Simulation summary

Formula, Symmetry, Case, Method, Remark, Formation energy with Fermi level at valence band top (charge +2) [eV], Formation energy with Fermi level at valence band top (charge +1) [eV], Formation energy with Fermi level at valence band top (charge 0) [eV]
InAsSe3, No. 12, "native arsenic interstitial (As(i)), in the growth that favours it most", r²SCAN+rVV10 with HSE06 band edges, further charges may be stable, 0.56, -0.31, 0.52